Within HSE06, Ti on W's site in free-standing monolayer WS2 (2H) under 2% biaxial tension (remark: a lower bound, as the guest's own compounds aren't counted; not checked against measurements) is found to have a neutral defect formation energy under W-rich conditions, with μ_Ti referenced to hcp Ti of -0.62 eV and a neutral defect formation energy under S-rich conditions, with μ_Ti referenced to hcp Ti of -3.32 eV.